When an In atom (bonded to 6 O; to 5 O without the defect; 3.93 Å from the defect) at interstitial H (charge -1; as H on metal; nearest metals Ga at 1.6 Å, In at 2.1 Å, In at 2.7 Å, Zn at 3.3 Å and In at 3.4 Å) in amorphous InGaZnO4 is calculated with r²SCAN (remark: such values missed their lab check, which had only other elements; a learned potential made the glass; usually not the lowest form at this charge; the sign means little, as η is near 1), the ¹¹⁵In quadrupolar coupling constant C_Q is -230 MHz and the quadrupole asymmetry parameter η is 0.97.